DFT results

Si(100)-(2×1), with one H on each dimer atom, reaction Si-H* + Hf(NEtMe)4 → Si-Hf(NEtMe)3* + HNEtMe (ligand exchange on a hydrogen-ended surface), 1.18 nm² cell by r2SCAN+rVV10 → zero-point energy correction to the adsorption energy before reaction 0.00 eV, zero-point vibrational energy (ZPVE) correction to the reaction energy between separated reactants and separated products 0.12 eV